Calculated properties

Calculations on AlLiF4 (R-3m, no. 166) with HSE06@PBE yield a calculated min. direct gap of 9.044 eV.